First-principles data

We ran optPBE-vdW on Ca₃PbF₈ in Pm-3m and found that its me* is 1.13 mₑ. When Ca₆SSe₅ in C2/m is calculated with HLE17 (remark: doubtful), the me* is 0.50 mₑ. We ran GGA-PBEsol on Na2HgSiS4 in I-42m and found that its me* is 0.24 mₑ. We ran mBEEF on Rb₂CaSnO₄ in P2/m and found that its me* is 0.36 mₑ. We ran WC on PbZnTe₂ in P-4m2 (remark: doubtful: the gap is so narrow that the bands may be inverted) and found that its me* is 0.78 mₑ. We ran mTASK on LaGe2TaO8 in I-4m2 and found that its me* is 2.75 mₑ. When Ag₂GaBSe₄ in I-4 is calculated with GGA-PBEsol, the me* is 0.09 mₑ. When CaMoS₄ in I4₁/a is calculated with MS2, the me* is 0.92 mₑ. We ran GAM on CaZn₂WO₆ in R3 (remark: doubtful) and found that its me* is 1.71 mₑ. We ran WC on CsKH₂ in R3m and found that its me* is 0.45 mₑ. When Mg₂CdZnS₄ in Cm is calculated with BLYP+D3, the me* is 0.21 mₑ. We ran HSE06 hybrid DFT on Ga₂AlN₂P in Cm and found that its me* is 0.35 mₑ.